Calculated properties

Q: What does PET-OMat-S (machine-learned potential) give for Ca₂Zn₂GeSn [P6̄m2, hexagonal]?
A: The shear modulus (Hill average) is 35.43 GPa, the Young's modulus (Hill average) is 84.15 GPa, the elastic constant C11 is 121.2 GPa, the elastic constant C12 is 30.34 GPa, the elastic constant C13 is 22.63 GPa and the elastic constant C33 is 49.58 GPa.

Q: What does MACE-MPA-0+D3(BJ) (machine-learned potential) give for CsZnP [P6̄m2, hexagonal]?
A: The shear modulus (Hill average) is 22.78 GPa, the Young's modulus (Hill average) is 55.66 GPa, the elastic constant C11 is 98.19 GPa, the elastic constant C12 is 38.32 GPa, the elastic constant C13 is 12.23 GPa and the elastic constant C33 is 32.77 GPa.

Task: estimate the PET-OMAD-S (machine-learned potential) result for SrSc₂HfO₆ [P3̄m1, trigonal].
Answer: shear modulus (Hill average) 52.84 GPa, Young's modulus (Hill average) 141.6 GPa, elastic constant C11 209.7 GPa, elastic constant C12 103.2 GPa, elastic constant C13 115.0 GPa and elastic constant C33 253.8 GPa

Task: estimate the PET-OMAD-S (machine-learned potential) result for PtIrSi [F4̄3m, cubic].
Answer: shear modulus (Hill average) 87.69 GPa, Young's modulus (Hill average) 234.8 GPa, elastic constant C11 444.1 GPa, elastic constant C12 142.8 GPa, elastic constant C44 60.06 GPa and Poisson's ratio (Hill average) 0.339

Task: estimate the SevenNet-0 (machine-learned potential) result for PdAuAgIn [I4̄m2, tetragonal].
Answer: shear modulus (Hill average) 15.07 GPa, Young's modulus (Hill average) 43.27 GPa, elastic constant C11 126.1 GPa, elastic constant C12 95.92 GPa, elastic constant C13 109.9 GPa and elastic constant C33 136.6 GPa

Q: What does PET-OMat-S (machine-learned potential) give for LaAgNiZn [R3m, rhombohedral]?
A: The shear modulus (Hill average) is 22.74 GPa, the Young's modulus (Hill average) is 61.51 GPa, the elastic constant C11 is 107.7 GPa, the elastic constant C12 is 61.75 GPa, the elastic constant C13 is 49.49 GPa and the elastic constant C33 is 92.54 GPa.

Task: estimate the MACE-MPA-0 (machine-learned potential) result for HfMoB₄ [Immm, orthorhombic].
Answer: shear modulus (Hill average) 199.7 GPa, Young's modulus (Hill average) 479.3 GPa, Poisson's ratio (Hill average) 0.200, longitudinal speed of sound in a polycrystal 7.533 km/s, transverse speed of sound in a polycrystal 4.613 km/s and elastic Debye temperature 719.3 K

Q: What does PBEsol give for RbScMgBr₆ [P312, trigonal]?
A: The shear modulus (Hill average) is 6.25 GPa, the Young's modulus (Hill average) is 16.38 GPa, the elastic constant C11 is 31.02 GPa, the elastic constant C12 is 13.09 GPa and the elastic constant C13 is 10.16 GPa.

Task: estimate the PET-MAD-S 1.6 (machine-learned potential) result for AgIn₂PS₂ [I4̄m2, tetragonal].
Answer: shear modulus (Hill average) 17.28 GPa, Young's modulus (Hill average) 47.11 GPa, elastic constant C11 91.82 GPa, elastic constant C12 32.02 GPa, elastic constant C13 49.50 GPa and elastic constant C33 71.04 GPa

Task: estimate the PET-OMat-S (machine-learned potential) result for Zr₂TiNb₆ [Fmmm, orthorhombic].
Answer: shear modulus (Hill average) 18.26 GPa, Young's modulus (Hill average) 52.19 GPa, highest zone-centre vibration of the computed cell 203.3 cm⁻¹, energy of mixing from TiNb2 and ZrNb2 in the I4/mmm structure 9.513 meV/atom, Poisson's ratio (Hill average) 0.429 and longitudinal speed of sound in a polycrystal 4.404 km/s

Q: What does MACE-MPA-0 (machine-learned potential) give for CaMg2Se3 [Immm]?
A: The shear modulus (Hill average) is 35.41 GPa, the Young's modulus (Hill average) is 87.63 GPa, the Poisson's ratio (Hill average) is 0.237, the longitudinal speed of sound in a polycrystal is 5.104 km/s, the transverse speed of sound in a polycrystal is 2.995 km/s and the elastic Debye temperature is 348.4 K.

Q: What does r2SCAN give for Al₂H₅F [C2, monoclinic]?
A: The shear modulus (Hill average) is 48.44 GPa, the Young's modulus (Hill average) is 101.7 GPa, the highest zone-centre vibration of the computed cell is 2066 cm⁻¹, the energy of mixing from AlH3 and AlF3 in the R-3c structure is 23.74 meV/atom, the Poisson's ratio (Hill average) is 0.049 and the longitudinal speed of sound in a polycrystal is 7.483 km/s.

Q: What does MACE-MPA-0 (machine-learned potential) give for ZrTa₂VSi₂ [Cm, monoclinic]?
A: The shear modulus (Hill average) is 90.43 GPa, the Young's modulus (Hill average) is 232.9 GPa, the Poisson's ratio (Hill average) is 0.288, the longitudinal speed of sound in a polycrystal is 5.656 km/s, the transverse speed of sound in a polycrystal is 3.087 km/s and the elastic Debye temperature is 403.9 K.

Q: What does PBEsol give for In6P2AsSb3 [P3m1]?
A: The shear modulus (Hill average) is 24.06 GPa, the Young's modulus (Hill average) is 62.25 GPa, the elastic constant C11 is 86.88 GPa, the elastic constant C12 is 33.47 GPa, the elastic constant C13 is 29.14 GPa and the elastic constant C33 is 95.81 GPa.

Q: What does PBEsol give for Sr₂CaZr₃N₆ [C2/m, monoclinic]?
A: The shear modulus (Hill average) is 119.6 GPa, the Young's modulus (Hill average) is 289.5 GPa, the highest zone-centre vibration of the computed cell is 594.5 cm⁻¹, the energy of mixing from CaZrN2 and SrZrN2 in the R-3m structure is 12.91 meV/atom, the Poisson's ratio (Hill average) is 0.210 and the longitudinal speed of sound in a polycrystal is 7.547 km/s.

Q: What does PET-MAD-S 1.6 (machine-learned potential) give for WRu₃AlGa [I4/mmm, tetragonal]?
A: The shear modulus (Hill average) is 96.73 GPa, the Young's modulus (Hill average) is 252.6 GPa, the highest zone-centre vibration of the computed cell is 339.5 cm⁻¹, the Poisson's ratio (Hill average) is 0.306, the longitudinal speed of sound in a polycrystal is 5.447 km/s and the transverse speed of sound in a polycrystal is 2.881 km/s.

Q: What does PBEsol give for KCd₄Sb₃ [P4/mmm, tetragonal]?
A: The shear modulus (Hill average) is 4.94 GPa, the Young's modulus (Hill average) is 13.92 GPa, the elastic constant C11 is 49.48 GPa, the elastic constant C12 is 14.36 GPa, the elastic constant C13 is 18.50 GPa and the elastic constant C33 is 31.05 GPa.

Q: What does PBEsol give for BeCd₅Se₂Te₄ [P3m1, trigonal]?
A: The shear modulus (Hill average) is 15.49 GPa, the Young's modulus (Hill average) is 41.78 GPa, the elastic constant C11 is 64.52 GPa, the elastic constant C12 is 35.75 GPa and the elastic constant C13 is 32.06 GPa.

Task: estimate the LDA result for MgSc₂HfO₆ [R3̄, rhombohedral].
Answer: shear modulus (Hill average) 78.37 GPa, Young's modulus (Hill average) 196.9 GPa, elastic constant C11 369.9 GPa, elastic constant C12 131.4 GPa and elastic constant C13 50.49 GPa

Q: What does MACE-MPA-0 (machine-learned potential) give for BaSrSnS₄ [Ama2, orthorhombic]?
A: The shear modulus (Hill average) is 15.46 GPa, the Young's modulus (Hill average) is 39.23 GPa, the highest zone-centre vibration of the computed cell is 335.4 cm⁻¹, the energy of mixing from Sr2SnS4 and Ba2SnS4 in the Ama2 structure is -1.814 meV/atom, the Poisson's ratio (Hill average) is 0.269 and the longitudinal speed of sound in a polycrystal is 3.592 km/s.

Task: estimate the PET-MAD-S 1.6 (machine-learned potential) result for Hg3Zn2S5 [R3m].
Answer: shear modulus (Hill average) 18.97 GPa, Young's modulus (Hill average) 51.58 GPa, elastic constant C11 85.69 GPa, elastic constant C12 45.27 GPa, elastic constant C13 44.25 GPa and elastic constant C33 116.9 GPa

Task: estimate the PET-OMat-S (machine-learned potential) result for Ti2SiC [R3m].
Answer: shear modulus (Hill average) 106.0 GPa, Young's modulus (Hill average) 261.2 GPa, elastic constant C11 284.5 GPa, elastic constant C12 88.67 GPa, elastic constant C13 93.78 GPa and elastic constant C33 350.6 GPa

Q: What does PET-OMAD-S (machine-learned potential) give for CdHg₃Zn₂Se₆ [Cm, monoclinic]?
A: The shear modulus (Hill average) is 17.39 GPa, the Young's modulus (Hill average) is 47.04 GPa, the highest zone-centre vibration of the computed cell is 214.1 cm⁻¹, the energy of mixing from Hg2ZnSe3 and Cd2ZnSe3 in the P3m1 structure is 1.567 meV/atom, the Poisson's ratio (Hill average) is 0.352 and the longitudinal speed of sound in a polycrystal is 3.325 km/s.

Task: estimate the rigid-ion Morse (force field) result for BaCaTiSnO₆ [F4̄3m, cubic].
Answer: shear modulus (Hill average) 88.01 GPa, Young's modulus (Hill average) 223.6 GPa, highest zone-centre vibration of the computed cell 863.4 cm⁻¹, Poisson's ratio (Hill average) 0.270, longitudinal speed of sound in a polycrystal 6.999 km/s and transverse speed of sound in a polycrystal 3.928 km/s